Computed values

Crystal, Symmetry, Case, Functional, Remark, Result
cubic indium telluride (InTe), Fm-3m, "Au dopant on an In site (Au(In)), substitution level 1/16", DFT (r2SCAN), -, D(E) averaged from about 0.4 eV below to about 0.4 eV above EF 0.391 states/eV per atom
monoclinic barium lanthanum niobium oxide (Ba2LaNbO6), C2/m, "Te dopant on a Nb site (Te(Nb)), substitution level 1/4", r2SCAN+D3(BJ)-ATM, -, substitutional energy 7.16 eV
tetragonal Hg2 S4 Si1, I-4, "neutral S antisite on the Hg site (S(Hg)) (site 2 of 2), supercell size: 35 atoms", DFT-PBEsol, -, mean outward relaxation of the nearest neighbours around the defect 0.036 angstrom; greatest distance moved by any host atom 0.508 angstrom
orthorhombic TaMoRh8 intermetallic, Cmmm, -, PET-OMat-S (machine-learned potential), -, enthalpy of formation -0.14 eV/atom
orthorhombic WIrCo2 intermetallic, Cmcm, -, MACE-MPA-0 (machine-learned potential), -, shear modulus (VRH average) 160.3 GPa; Hill Young's modulus EH 410.0 GPa; isotropic Poisson ratio (VRH) 0.279; vL (polycrystal) 5.696 km s⁻¹; aggregate shear-wave velocity VS 3.153 km s⁻¹; Debye temperature from elastic constants 448.0 K
LiMnIrO6, P312, "(11-20) surface, 5.0 Å film", HISS, doubtful: this k-mesh is coarse for a metal, ionisation energy 8.76 eV
trigonal strontium platinum gallium germanide (Sr3PtGa3Ge2), P31m, -, DFT (r2SCAN), -, cell parameter a 7.250 angstrom; cell parameter along the c axis 4.510 angstrom
Mo2V2S5Se3, Pm, -, rVV10, -, D(E) averaged from about 0.4 eV below to about 0.4 eV above EF 0.578 states/eV per atom
CsIF6, R-3, -, DFT-PBEsol, -, atomic volume 19.6 Å³/atom
orthorhombic As1 Ba2 Ga1 P1, Pmmn, -, hybrid DFT (HSE06), -, D(E) averaged from about 0.4 eV below to about 0.4 eV above EF 0.268 states/eV per atom
orthorhombic Nb12MoAl3 intermetallic, Pmmm, "neutral vacant Nb site (Vac(Nb)) (site 5 of 5), supercell size: 32 atoms", DFT (r2SCAN), -, mean outward relaxation of the nearest neighbours around the defect 0.008 angstrom; greatest distance moved by any host atom 0.189 angstrom
tetragonal As1 Np1 S1, P4/nmm, "(100) slab, 5.7 Å thick film", DFT-PBEsol, -, mean nearest-neighbour (NN) spacing 2.664 angstrom; separation of the film's two opposite outermost atomic planes 3.833 angstrom; smallest interatomic separation 2.629 angstrom
monoclinic lanthanum iron aluminum oxide (La2FeAlO6), C2/m, -, r2SCANh, -, calculated energy gap between occupied and unoccupied states 2.940 eV; maximum spin magnetic moment on a single atom 4.171 μB
double perovskite La2CoPtO6, -, "(010) slab, 5.8 Å thick film", DFT-PBEsol, -, EA 4.47 eV
tetragonal TaIrNiZn intermetallic, I-4m2, -, DFT (r2SCAN), -, cell parameter a 3.902 angstrom; cell parameter along the c axis 7.285 angstrom; crystal density 14.89 g cm⁻³; mean nearest-neighbour (NN) spacing 2.669 angstrom; smallest interatomic separation 2.669 angstrom
monoclinic lithium tantalum oxide (Li2TaO3), C2/m, "(010) slab, 13.2 Å thick film", hybrid DFT (HSE06), -, calculated band-gap energy 1.65 eV
rhombohedral Cd1 In4 P4 Se1, R3m, "(11-20) slab, 4.2 Å thick film", PET-OMat-S (machine-learned potential), -, surface energy 0.41 J m-2
rhombohedral Co4Pd intermetallic, R-3m, "(11-20) slab, 8.9 Å thick film", SevenNet-l3i5 (machine-learned potential), -, surface energy 2.12 J m-2
trigonal C1 Mo2 N3 Ta2, P3m1, -, rVV10, -, D(E) averaged from about 0.4 eV below to about 0.4 eV above EF 0.344 states/eV per atom
W3Pd, Pm-3n, -, DFT-PBEsol, -, enthalpy of formation 0.17 eV/atom
hexagonal Gd2O2S, P-3m1, "(10-11) slab, 11.8 Å thick film", DFT-PBEsol, -, EA 1.65 eV
rhombohedral ordered Sn0.2Ge0.8S0.2Se0.8, R3m, "(11-20) slab, 5.9 Å thick film", hybrid DFT (HSE06), -, mean nearest-neighbour (NN) spacing 2.443 angstrom; separation of the film's two opposite outermost atomic planes 3.900 angstrom; smallest interatomic separation 2.313 angstrom
indium nitride (InN), -, "W dopant on an In site (W(In)), substitution level 1/18", DFT (r2SCAN), doubtful, substitutional energy 1.11 eV
half-Heusler TiPtGe, F-43m, "Au dopant on a Ti site (Au(Ti)), substitution level 1/8", hybrid DFT (HSE06), doubtful: it includes the strain energy of another functional's geometry, substitutional energy 4.76 eV